First-principles data

1. vacuum-separated Hf0.5Zr0.5O2 (001) slab containing 6 cation planes and constructed from the non-centrosymmetric orthorhombic structure (space group Pca2_1), c-axis polarization, Hf and Zr occupying alternate planes, 1×2 lateral cell, adsorbed F⁻ on the positive face and F on O sites on the negative face, each at a coverage of 1 per 53 Å²: one-shot HSE06 on r2SCAN+rVV10 orbitals and geometries (remark: not checked against measurements; the k-mesh can miss a band edge) EA (negative polar face) 3.28 eV